DFT results

VMo2TaS8 in No. 25, indium substitutional on molybdenum (site 2 of 2), substituted fraction x = 1/4 | LDA | mean density of states in a window of roughly ±0.4 eV centred on EF 0.546 states/eV per atom
Pt5S5Se4Te in No. 156, neutral sulfur on the platinum site (site 1 of 5), 45 atoms/cell | GFN1-xTB (tight binding) | mean density of states in a window of roughly ±0.4 eV centred on EF 0.256 states/eV per atom
NbAsSe5, tantalum substitutional on niobium in a sheet, substituted fraction x = 1/4 | r2SCAN | mean density of states in a window of roughly ±0.4 eV centred on EF 0.328 states/eV per atom
Cs2TaCl4I2 in No. 139 | r2SCAN-L (remark: doubtful: a missing or small moment may come from starting with too little spin, or none) | mean density of states in a window of roughly ±0.4 eV centred on EF 0.765 states/eV per atom
PdNiGe in P4/nmm, Bi substituting for Ni, 1 in 8 | PBEsol | mean density of states in a window of roughly ±0.4 eV centred on EF 0.468 states/eV per atom
rock-salt CrN, zinc substitutional on chromium, substituted fraction x = 1/16 | HSE06 (remark: not the ground state) | mean density of states in a window of roughly ±0.4 eV centred on EF 0.208 states/eV per atom | spin polarisation in the vicinity of the Fermi level 99.72 % | net spin magnetisation per cell 44 μB | maximum local spin moment 2.672 μB
YPt3Ga3 in No. 148, strontium substitutional on yttrium, substituted fraction x = 1/4 | r2SCAN | mean density of states in a window of roughly ±0.4 eV centred on EF 0.232 states/eV per atom
Ti3GaO in No. 63, molybdenum substitutional on titanium (site 2 of 2), substituted fraction x = 1/18 | PBEsol | mean density of states in a window of roughly ±0.4 eV centred on EF 0.659 states/eV per atom
MnFeGa12 in No. 38 | PBEsol | mean density of states in a window of roughly ±0.4 eV centred on EF 0.379 states/eV per atom
Sc6As2PSb3 in No. 12 | optB88-vdW | mean density of states in a window of roughly ±0.4 eV centred on EF 0.228 states/eV per atom
IrRh2 in No. 141 | optB88-vdW | mean density of states in a window of roughly ±0.4 eV centred on EF 1.254 states/eV per atom
Nb7Mo5 in No. 65 | HISS | mean density of states in a window of roughly ±0.4 eV centred on EF 0.692 states/eV per atom